With PBE0-D3(BJ)//ωB97X-D3(BJ), we obtain for electron-impact cracking of C$_2$F$_5$COF gas to C$_2$F$_5$⁺ + FCO + 2e⁻ (parent molecule: pentafluoropropionyl fluoride) a thermochemical threshold energy at 0 K of 12.83 eV. With r2SCAN-D4//ωB97X-D3(BJ), we obtain for the gas-phase dissociative ionization e⁻ + Hf(vinyl)4 → Hf(vinyl)3 + C2H3⁺ + 2 e⁻ (remark: not checked against measurements) a thermochemical threshold energy at 0 K of 12.21 eV. With B2GP-PLYP-D3(BJ)//ωB97X-D3(BJ), we obtain for the gas-phase dissociative ionization e⁻ + PH(iPr) → P(iPr) + H⁺ + 2 e⁻ (remark: not checked against measurements) a thermochemical threshold energy at 0 K of 16.72 eV. Calculations on Cl-atom loss on electron ionization of gaseous CFCl$_2$I (products: CFClI⁺ + Cl + 2 e⁻) with r2SCAN-D4//ωB97X-D3(BJ) yield a thermochemical threshold energy at 0 K of 10.91 eV. Calculations on the gas-phase dissociative electron attachment e⁻ + Ga(OiPr)2 → Ga(OiPr) + OiPr⁻ with r2SCAN-D4//ωB97X-D3(BJ) (remark: not checked against measurements) yield a thermochemical threshold energy at 0 K of 0.01 eV. Calculations on electron-impact dissociative attachment of Si(O)H gas forming SiH and O⁻ with PBE0-D3(BJ)//ωB97X-D3(BJ) (remark: not checked against measurements) yield a thermochemical threshold energy at 0 K of 4.53 eV. Calculations on the gas-phase dissociative electron attachment e⁻ + AlMe(SiMe3) → AlMe + SiMe3⁻ with CCSD(T)//ωB97X-D3(BJ) (remark: not checked against measurements) yield a thermochemical threshold energy at 0 K of 0.47 eV. With B2GP-PLYP-D3(BJ)//ωB97X-D3(BJ), we obtain for dissociative electron ionisation of an isolated BClBr molecule giving neutral BBr, Cl⁺ and 2 outgoing electrons (remark: not checked against measurements) a thermochemical threshold energy at 0 K of 16.51 eV. Calculations on the gas-phase dissociative ionization e⁻ + PH2(OMe) → PH(OMe)⁺ + H + 2 e⁻ with ωB97M-V//ωB97X-D3(BJ) (remark: not checked against measurements) yield a thermochemical threshold energy at 0 K of 11.08 eV. With B2GP-PLYP-D3(BJ)//ωB97X-D3(BJ), we obtain for the gas-phase ion-pair formation e⁻ + InMe2Ph → InMe2⁺ + Ph⁻ + e⁻ (remark: not checked against measurements) a thermochemical threshold energy at 0 K of 7.98 eV. Calculations on the gas-phase DEA channel SnCl$_3$(NCO) + e⁻ → SnCl$_3$⁻ + NCO with r2SCAN-D4//ωB97X-D3(BJ) (remark: not checked against measurements) yield a thermochemical threshold energy at 0 K of -0.68 eV. Calculations on electron-impact dissociative attachment of CoOI gas forming CoO and I⁻ with r2SCAN-D4//ωB97X-D3(BJ) (remark: not checked against measurements) yield a thermochemical threshold energy at 0 K of 0.02 eV.